Simulation summary

| Formula | Case | Theory | Remark | Result |
|---|---|---|---|---|
| dried non-crystalline SiO₂ with strained, surface-exposed Si and free OH at an areal density of 1.4 nm⁻² | C atom (bonded to H, 2 C and Zr; one of 5 alike) of intact adsorbed ZrCp(NMe2)3, coverage = 0.69/nm2 | r²SCAN on r²SCAN+rVV10 geometries | one small patch, and a learned potential made the glass; the surface is metastable, as it has a lower form; partly dissociated, with a bond stretched by over 18%; at best metastable, as a reacted form is lower | Bader charge of C (ground state) -0.26 e; Bader charge of C (with the core hole, counting its charge) -1.28 e; adsorbate's gain of Bader electrons with the core hole (which overstates the charge transfer) 0.13; range of the initial-state C 1s shifts over the like atoms (highest less lowest) 0.14 eV |
| bare Cu2O(111) | C atom (in C5H8N2; bonded to H, C and N; one of 2 alike) of reacted 1,3-dimethylimidazol-2-ylidene (turned into C5H8N2O (with O from the slab, with no bond to the surface)), coverage 0.81 per nm² | r²SCAN on r²SCAN+rVV10 geometries | another termination may be more stable; the surface is metastable, as it has a lower form; includes a rearrangement of the slab; other products may be lower | Bader charge of C (ground state) 0.36 e |
| Si(100)-(2×1), with one F on each dimer atom | C atom (bonded to H, 2 C and Zr; one of 5 alike) of intact adsorbed ZrCp(NMe2)3, coverage 0.85 per nm² | r²SCAN on r²SCAN+rVV10 geometries | at best metastable, as a reacted form is lower | Bader charge of C (ground state) -0.11 e; Bader charge of C (with the core hole, counting its charge) -1.26 e; adsorbate's gain of Bader electrons with the core hole (which overstates the charge transfer) 0.11; range of the initial-state C 1s shifts over the like atoms (highest less lowest) 0.13 eV |
| hydroxylated anatase TiO2(001), with 4.7 terminal OH per nm² | C atom (bonded to 2 H and 2 C; one of 2 alike) of intact adsorbed BuOH, coverage 0.78 per nm² | r²SCAN on r²SCAN+rVV10 geometries | the real surface's full reconstruction is left out | Bader charge of C (ground state) 0.07 e; Bader charge of C (with the core hole, counting its charge) -1.04 e; adsorbate's gain of Bader electrons with the core hole (which overstates the charge transfer) 0.07 |
| bare (001) surface of monoclinic HfO₂ | C atom (in CH3; bonded to 3 H, and to 2 Hf of the surface) of reacted AlMe2(OiPr) (split into C4H10AlO (on Hf and O) and CH3 (on Hf)), coverage = 0.95/nm2 | r²SCAN on r²SCAN+rVV10 geometries | the surface is metastable, as it has a lower form; other products may be lower | Bader charge of C (ground state) -0.64 e; Bader charge of C (with the core hole, counting its charge) -1.29 e; adsorbate's gain of Bader electrons with the core hole (which overstates the charge transfer) 0.27 |
| bare Si0.5Ge0.5(100), with buckled dimers (p(2×2)) | C atom (bonded to H and 2 C, and to Si of the surface) of intact adsorbed Ru(EtCp)2, coverage 0.82 per nm² | r²SCAN on r²SCAN+rVV10 geometries | one random arrangement of the alloy; partly dissociated, with a bond stretched by over 18% | Bader charge of C (ground state) -0.63 e; Bader charge of C (with the core hole, counting its charge) -1.37 e; adsorbate's gain of Bader electrons with the core hole (which overstates the charge transfer) 0.32 |
| AlN(101̄0) with 1 ML of NH₂ on Al and 1 ML of H on N (1 ML = one per top-layer atom of that element) | C atom (bonded to 3 H and Al; C-Al 1.95 Å) of intact adsorbed AlMe2Cl, coverage = 1.08/nm2 | r²SCAN on r²SCAN+rVV10 geometries | - | Bader charge of C (ground state) -0.71 e; Bader charge of C (with the core hole, counting its charge) -1.36 e; adsorbate's gain of Bader electrons with the core hole (which overstates the charge transfer) 0.09 |
| bare C54-TiSi2(001) | C atom (in C9H17N2Zr; bonded to H, 2 C and Zr; one of 5 alike) of reacted ZrCp(NMe2)3 (split into C9H17N2Zr (on Si and Ti) and C2H6N (on Ti)), coverage 0.64 per nm² | r²SCAN on r²SCAN+rVV10 geometries | the thin slab distorts; the surface is metastable, as it has a lower form; other products may be lower | Bader charge of C (ground state) -0.20 e; range of the initial-state C 1s shifts over the like atoms (highest less lowest) 0.10 eV |
| hydroxylated monoclinic ZrO2(-111), with 4.5 bridging OH per nm² | C atom (bonded to 3 H and C; one of 2 alike) of intact adsorbed Hf(MeCp)2Me(OMe), coverage 0.75 per nm² | r²SCAN on r²SCAN+rVV10 geometries | - | Bader charge of C (ground state) 0.06 e; Bader charge of C (with the core hole, counting its charge) -1.14 e; adsorbate's gain of Bader electrons with the core hole (which overstates the charge transfer) 0.08; range of the initial-state C 1s shifts over the like atoms (highest less lowest) 0.13 eV |
| 4H-silicon carbide | nearest-neighbor B_C–B_Si pair, 4H polytype, charge 0, on the C site with 4 Si at 1.89 Å and the Si site with 4 C at 1.89 to 1.90 Å, atom: C with 1 B at 1.64 Å and 3 Si at 1.92 to 1.93 Å, 1.6 Å from the defect | r²SCAN | - | Bader charge of C (ground state) -2.58 e; change in the Bader charge of C (from the perfect crystal) 0.15 e |
| α-Al₂O₃ (0001) (hydroxylated, bridging OH: 15.3 nm⁻²) | C atom (in a molecule with no bond to the surface; bonded to 2 C; one of 2 alike) of intact adsorbed 3-hexyne, coverage = 0.73/nm2 | r²SCAN on r²SCAN+rVV10 geometries | - | Bader charge of C (ground state) -0.51 e; Bader charge of C (with the core hole, counting its charge) -1.29 e; adsorbate's gain of Bader electrons with the core hole (which overstates the charge transfer) 0.08 |
| Ru(0001) slab with an ordered (2×2) overlayer of O adatoms in threefold hcp positions (¼ monolayer) | C atom (bonded to 2 H, N and C; C-N 1.40 Å, C-C 1.52 Å; one of 3 alike) of intact adsorbed Hf(NEt2)4, coverage = 0.57/nm2 | r²SCAN on r²SCAN+rVV10 geometries | - | Bader charge of C (ground state) 0.44 e; Bader charge of C (with the core hole, counting its charge) -0.69 e; adsorbate's gain of Bader electrons with the core hole (which overstates the charge transfer) 0.58 |